Calculated properties

ScInGaAlO6 in R3 (+3% biaxial strain in the (0001) plane, other dimensions held) was studied in MACE-MPA-0 (machine-learned potential), where its strain energy equals 26.84 meV/atom and its average of the two in-plane principal stresses (tension taken as positive) equals 12.27 GPa.